Calculations on ZnPtSrBa [R3m] with r²SCAN+rVV10 yield an energy of the lowest plasmon mode of 2.81 eV and a width of the transparency window above the plasmon of 0.00 eV. With DFT-r2SCAN, we obtain for Be₂₂Tc [Fd3̄m] an energy of the lowest plasmon mode of 19.78 eV. With DFT-r2SCAN, we obtain for Cu₅Si (pentacopper silicide) [Cmmm] an energy of the lowest plasmon mode of 17.28 eV. Calculations on Ni₃₁Si₁₂ [P321] with DFT-r2SCAN yield an energy of the lowest plasmon mode of 19.79 eV. Calculations on MgIr2Si [P4/mmm] with DFT-r2SCAN yield an energy of the lowest plasmon mode of 21.83 eV and a width of the photon-energy range with hyperbolic dispersion of 0.00 eV. With DFT-r2SCAN, we obtain for Nb3GaC2 [P63/mmc] an energy of the lowest plasmon mode of 18.48 eV and a width of the photon-energy range with hyperbolic dispersion of 0.00 eV. With DFT-r2SCAN, we obtain for TiW [Amm2] an energy of the lowest plasmon mode of 10.19 eV. With DFT-r2SCAN, we obtain for BiSnHf₆ [Pm3̄] an energy of the lowest plasmon mode of 16.38 eV. Calculations on Mn₁₁Si₅ [Pm3̄m] with DFT-r2SCAN yield an energy of the lowest plasmon mode of 22.02 eV. Calculations on PbCuPr [P6₃/mmc] with DFT-r2SCAN yield an energy of the lowest plasmon mode of 11.80 eV and a width of the photon-energy range with hyperbolic dispersion of 0.00 eV. With DFT-r2SCAN, we obtain for Fe₄YbGe₂ [P4₂/mnm] an energy of the lowest plasmon mode of 16.87 eV. With DFT-r2SCAN, we obtain for Pb₂Rh [I4/mcm] an energy of the lowest plasmon mode of 12.31 eV and a width of the photon-energy range with hyperbolic dispersion of 0.00 eV. Calculations on W₂Ta₅ [R3̄m] with DFT-r2SCAN yield an energy of the lowest plasmon mode of 20.83 eV and a width of the photon-energy range with hyperbolic dispersion of 0.00 eV. Calculations on Mo₁₃UP₉ [P6̄m2] with DFT-r2SCAN yield an energy of the lowest plasmon mode of 22.67 eV and a width of the photon-energy range with hyperbolic dispersion of 0.00 eV. With DFT-r2SCAN, we obtain for AlAgCu [I4mm] an energy of the lowest plasmon mode of 12.49 eV. With DFT-r2SCAN, we obtain for B2 nickel beryllide an energy of the lowest plasmon mode of 17.83 eV.